Task: estimate the DFT (r2SCAN) result for monoclinic Zr2Al5Si (zirconium aluminum silicide) in No. 12.
Answer: r2SCAN electron-phonon resistivity at 300 K in the lowest-resistivity direction, including any SOC correction 10.86 μΩ-cm

Q: What does DFT (r2SCAN) give for D03 Fe3Ge?
A: The enthalpy of formation is 0.0 eV atom⁻¹.